Simulation summary

Crystal  Space group  System  Functional  Remark  Result
BaIr2As2  I4/mmm, #139  -  PET-OMat-S (machine-learned potential)  -  bulk modulus B0 82 GPa
Ti3Mo3SnGe  R3  -  LDA+SOC  doubtful: it includes the strain energy of another functional's geometry  formation energy from the elements -0.33 eV atom⁻¹
TaV2Pd9  P-3m1, #164  -  AM05  doubtful: it includes the strain energy of another functional's geometry  enthalpy of mixing ΔH_mix from the Pm-3m end members VPd3 and TaPd3 -49.86 meV/atom
Ga2AlPSb2  Imm2, #44  -  PBEsol  doubtful: the gap is so narrow that the bands may be inverted  directionally averaged hole effective mass (harmonic mean) 0.079 m₀
Fe3CoPt2  P4/mmm, #123  -  PBEsol  -  net spin moment 1.81 μB/atom
KBaAs  F-43m, #216  -  AFQMC  -  bulk modulus B0 24 GPa
Cd3Al2Te6  R3  on the lattice of Zn3Al2Te6  r²SCAN+D4  -  average high-frequency dielectric constant 7.447; direction-averaged n(0) 2.729; optical anisotropy Δn (ne − no) 0.127
MgAg2Cu  I4/mmm, #139  -  r²SCAN  -  density of states within about 0.2 eV of the Fermi energy 0.282 states/eV per atom; average electron speed at the Fermi level 12.74 10⁵ m/s